Computed values

* gaseous SnCl4(OMe2), name: tetrachloro(dimethyl ether)tin: ωB97X-D3(BJ) Hirshfeld atomic charge of Sn 0.53 e, lowest net atomic charge on Cl from Hirshfeld population analysis -0.21 e, highest Hirshfeld charge on any Cl atom -0.15 e, Hirshfeld charge on the dimethyl ether ligand 0.15 e
* gaseous SnMe2(tBu)⁻, singlet, anion of: (tert-butyl)dimethyltin: ωB97X-D3(BJ) Hirshfeld atomic charge of Sn -0.02 e, Hirshfeld charge on each CH3 ligand -0.30 e, Hirshfeld partial charge of the t-Bu group -0.38 e
* gaseous SnHI, name: hydridoiodotin: ωB97X-D3(BJ) Hirshfeld atomic charge of Sn 0.32 e, Hirshfeld atomic charge of H -0.13 e, Hirshfeld atomic charge of I -0.19 e
* gaseous SnOBr, name: bromooxotin: ωB97X-D3(BJ) Hirshfeld atomic charge of Sn 0.47 e, Hirshfeld atomic charge of O -0.27 e, Hirshfeld atomic charge of Br -0.20 e, net Hirshfeld spin population at the Sn site 0.02, net Hirshfeld spin population at the O site 0.93, net Hirshfeld spin population at the Br site 0.06
* gaseous Sn(acac)⁺, singlet, cation of: (acetylacetonato)tin: ωB97X-D3(BJ) Hirshfeld atomic charge of Sn 0.83 e, total Hirshfeld charge of the acac fragment 0.17 e
* gaseous SnH2(thf)⁺, doublet, in loosely held pieces, cation of: dihydrido(tetrahydrofuran)tin: ωB97X-D3(BJ) Hirshfeld atomic charge of Sn 0.51 e, net Hirshfeld spin population at the Sn site 0.91
* gaseous SnMe(NMe2)2⁻, singlet, anion of: bis(dimethylamido)(methyl)tin: ωB97X-D3(BJ) Hirshfeld atomic charge of Sn 0.12 e, sum of Hirshfeld atomic charges over the CH3 ligand -0.28 e, net charge on each dimethylamido ligand from Hirshfeld population analysis -0.42 e
* gaseous SnHI2⁺, singlet, cation of: hydridodiiodotin: ωB97X-D3(BJ) Hirshfeld atomic charge of Sn 0.65 e, Hirshfeld atomic charge of H 0.02 e, charge on each iodine atom by Hirshfeld partitioning 0.17 e
* gaseous SnH2Et⁻, singlet, anion of: ethyldihydridotin: ωB97X-D3(BJ) Hirshfeld atomic charge of Sn -0.26 e, net Hirshfeld charge on each monatomic H ligand of the central Sn -0.19 e, ethyl group Hirshfeld charge q(Et) -0.36 e
* gaseous SnMe3(SiMe3)⁻, doublet, anion of: trimethyl(trimethylsilyl)tin: ωB97X-D3(BJ) (remark: the ion is at best metastable) Hirshfeld atomic charge of Sn 0.16 e, Hirshfeld charge q of the least positively charged methyl ligand -0.31 e, most positive net charge on a single CH3 ligand from Hirshfeld population analysis -0.25 e, Hirshfeld charge on the trimethylsilyl ligand -0.34 e, net Hirshfeld spin population at the Sn site 0.40, lowest spin population on any one methyl ligand from Hirshfeld analysis 0.01
* gaseous SnMe3(NC4H8)⁺, doublet, cation of: trimethyl(pyrrolidino)tin: ωB97X-D3(BJ) Hirshfeld atomic charge of Sn 0.63 e, Hirshfeld charge on each CH3 ligand -0.03 e, Hirshfeld charge on the pyrrolidino ligand 0.47 e, net Hirshfeld spin population at the Sn site 0.02, Hirshfeld spin density on each methyl ligand 0.01, Hirshfeld spin population on the pyrrolidino ligand 0.97
* gaseous SnFBr3, name: tribromofluorotin: ωB97X-D3(BJ) Hirshfeld atomic charge of Sn 0.55 e, Hirshfeld atomic charge of F -0.28 e, charge on each bromine atom by Hirshfeld partitioning -0.09 e
* gaseous Sn(NMe2)3⁻, singlet, anion of: tris(dimethylamido)tin: ωB97X-D3(BJ) Hirshfeld atomic charge of Sn 0.20 e, net charge on each dimethylamido ligand from Hirshfeld population analysis -0.41 e
* gaseous Sn(OMe)2⁺, doublet, rearranged, cation of: dimethoxotin: ωB97X-D3(BJ) Hirshfeld atomic charge of Sn 0.86 e, net Hirshfeld spin population at the Sn site 0.03
* gaseous SnMe3(SiCl3)⁻, doublet, anion of: trimethyl(trichlorosilyl)tin: ωB97X-D3(BJ) Hirshfeld atomic charge of Sn 0.33 e, Hirshfeld charge on each CH3 ligand -0.20 e, Hirshfeld charge on the trichlorosilyl ligand -0.73 e, net Hirshfeld spin population at the Sn site 0.24, lowest spin population on any one methyl ligand from Hirshfeld analysis 0.02, highest spin population of a single coordinated methyl group from Hirshfeld analysis 0.08
* gaseous Sn(OH)⁺, singlet, cation of: hydroxotin: ωB97X-D3(BJ) Hirshfeld atomic charge of Sn 1.09 e, Hirshfeld charge on the OH ligand -0.09 e
* gaseous SnBrI3, name: bromotriiodotin: ωB97X-D3(BJ) Hirshfeld atomic charge of Sn 0.33 e, Hirshfeld atomic charge of Br -0.14 e, charge on each iodine atom by Hirshfeld partitioning -0.07 e
* gaseous SnMe3(NSi2H6)⁺, doublet, cation of: (disilylamido)trimethyltin: ωB97X-D3(BJ) Hirshfeld atomic charge of Sn 0.63 e, Hirshfeld charge on each CH3 ligand -0.02 e, Hirshfeld charge on the disilylamido ligand 0.42 e, net Hirshfeld spin population at the Sn site 0.02, Hirshfeld spin density on each methyl ligand 0, Hirshfeld spin population on the disilylamido ligand 0.94
* gaseous SnHCl3⁺, doublet, cation of: trichlorohydridotin: ωB97X-D3(BJ) Hirshfeld atomic charge of Sn 0.73 e, Hirshfeld atomic charge of H 0.04 e, lowest net atomic charge on Cl from Hirshfeld population analysis -0.01 e, highest Hirshfeld charge on any Cl atom 0.12 e, net Hirshfeld spin population at the Sn site 0.01, net Hirshfeld spin population at the H site 0.00
* gaseous Sn(iPr)(NMe2)2⁺, singlet, cation of: bis(dimethylamido)(isopropyl)tin: ωB97X-D3(BJ) Hirshfeld atomic charge of Sn 0.75 e, Hirshfeld partial charge of the i-Pr group 0.15 e, net charge on each dimethylamido ligand from Hirshfeld population analysis 0.05 e
* gaseous SnCl3(StBu)⁻, doublet, anion of: (tert-butanethiolato)trichlorotin: ωB97X-D3(BJ) Hirshfeld atomic charge of Sn 0.33 e, lowest net atomic charge on Cl from Hirshfeld population analysis -0.37 e, highest Hirshfeld charge on any Cl atom -0.30 e, Hirshfeld charge on the tert-butanethiolato ligand -0.30 e, net Hirshfeld spin population at the Sn site 0.43, minimum stockholder (Hirshfeld) spin population at an individual Cl atom 0.07
* gaseous Sn(OH)(acac)⁻, doublet, anion of: (acetylacetonato)(hydroxo)tin: ωB97X-D3(BJ) Hirshfeld atomic charge of Sn 0.28 e, Hirshfeld charge on the OH ligand -0.35 e, total Hirshfeld charge of the acac fragment -0.94 e, net Hirshfeld spin population at the Sn site 0.04, sum of Hirshfeld spin populations on O and H of the hydroxo ligand 0.00, Hirshfeld spin population on the acetylacetonato ligand 0.95
* gaseous SnMeCl3⁺, doublet, cation of: trichloro(methyl)tin: ωB97X-D3(BJ) Hirshfeld atomic charge of Sn 0.70 e, sum of Hirshfeld atomic charges over the CH3 ligand 0.33 e, charge on each chlorine atom by Hirshfeld partitioning -0.01 e, net Hirshfeld spin population at the Sn site 0.14, Hirshfeld spin population on the methyl ligand 0.65, spin population (Hirshfeld) of each chlorine atom 0.07
* gaseous SnH3I⁻, doublet, anion of: trihydridoiodotin: ωB97X-D3(BJ) Hirshfeld atomic charge of Sn -0.01 e, lowest net atomic charge on H from Hirshfeld population analysis -0.17 e, highest Hirshfeld charge on any H atom -0.14 e, Hirshfeld atomic charge of I -0.54 e, net Hirshfeld spin population at the Sn site 0.55, minimum stockholder (Hirshfeld) spin population at an individual H atom 0.03